First-principles data

We ran DFT (r2SCAN) on ScZrCu10 (Pmmm, No. 47) and found that its Re(ε) at 633 nm is -6.7 and its imaginary part of the dielectric function at 633 nm is 16.